First-principles data

Formula & Symmetry & Case & Theory & Formation energy E_f [eV] \\
\hline
Zn2CdSeTe2 & C222, no. 21 & neutral selenium monovacancy, 24-atom cell, from the pure elements & DFT (PBEsol) & 3.24 \\